Calculated properties

compound & case & functional & remark & result \\
\hline
SiH2N(C(CH3)(NCH3))(CH3) adsorbed on a nickel/silicon-terminated NiSi(111) slab & - & rev-vdW-DF2 & - & d_min(N–Si), adsorbate N to surface Si 1.77 angstrom; d_min(C–Si), adsorbate C to surface Si 2.02 angstrom; d_min(Si–Ni), adsorbate Si to surface Ni 2.25 angstrom; shortest Si_ads–Si_surf distance 2.70 angstrom; length of the longest C-N bond within the adsorbed species 1.58 angstrom; d_C–C of the adsorbed species 1.52 angstrom \\
N(CH3)2_ad on the Si-terminated (112) facet of tetragonal MoSi2 in the presence of 14.5 preadsorbed silicon atoms per nm² & surface cell area 1.65 nm² & rev-vdW-DF2 & the surface itself rearranges; the search may have missed a lower arrangement of the layer & d_min(N–Si), adsorbate N to surface Si 1.73 angstrom; length of the longest C-H bond within the adsorbed species 1.11 angstrom; carbon–nitrogen bond length in the adsorbate 1.46 angstrom \\